r²SCAN+U gives rhombohedral MgNi2IrO6 (R3) a computed least direct gap of 0.45 eV and a computed band gap with spin-orbit coupling of 0.20 eV.
r²SCAN+rVV10 predicts that triclinic C28H20Br2HgN8O2 (P-1) has a computed least direct gap of 1.83 eV and a computed band gap with spin-orbit coupling of 1.83 eV.